Simulation summary

* ZnCoMn<sub>2</sub> in P4mm: r²SCAN + spin-orbit coupling m<sub>orb</sub>(Co) for M ∥ c 0.047 μB, orbital magnetic moment of cobalt with spins along the a axis 0.053 μB
* Sc<sub>5</sub>Ge<sub>2</sub>Sb<sub>2</sub> in Cmce: r²SCAN Sc 3d partial density of states at the Fermi level per eV per Sc atom 1.21, Ge 4s partial density of states at the Fermi level per eV per Ge atom 0.005, Ge 4p partial density of states at the Fermi level per eV per Ge atom 0.067, Sb 5s partial density of states at the Fermi level per eV per Sb atom 0.006, Sb 5p partial density of states at the Fermi level per eV per Sb atom 0.054
* Al<sub>2</sub>CaGe<sub>2</sub> in P-3m1: r²SCAN average volume of calcium atoms by Bader partitioning 14.3 Å³, average volume of aluminum atoms by Bader partitioning 9.0 Å³, average volume of germanium atoms by Bader partitioning 37.6 Å³
* 8H perovskite Ru<sub>3</sub>Ba<sub>4</sub>NaO<sub>12</sub>: r²SCAN average volume of sodium atoms by Bader partitioning 6.9 Å³, average volume of barium atoms by Bader partitioning 22.5 Å³, average volume of ruthenium atoms by Bader partitioning 9.7 Å³, average volume of oxygen atoms by Bader partitioning 12.9 Å³
* Ga<sub>6</sub>RuLa in P4/mmm: r²SCAN reflectance at a wavelength of 450 nm 52 %, reflectance at a wavelength of 550 nm 51 %, reflectance at a wavelength of 633 nm 52 %, reflectance at a wavelength of 650 nm 52 %
* MgLi<sub>2</sub>SbS<sub>4</sub> in Imma: r²SCAN ΔE<sub>f</sub> -1.1 eV per atom
* PH4Br in P4/nmm: r²SCAN+rVV10 electric field gradient V<sub>zz</sub> at Br 0.66 ×10²¹ V/m², Br-site field-gradient asymmetry parameter 0.00, Br quadrupolar coupling magnitude 4.96 MHz, highest-frequency Br NQR line 2.48 MHz
* AuY<sub>6</sub>C<sub>3</sub> in P2<sub>1</sub>/m: r²SCAN Y 4d electron count per atom (filled states) 1.9, Au 5d electron count per atom (filled states) 9.6, centre of gravity of the occupied Au 5d states with respect to the Fermi energy -4.84 eV, C 2p electron count per atom (filled states) 3.4, centre of gravity of the occupied C 2p states with respect to the Fermi energy -1.99 eV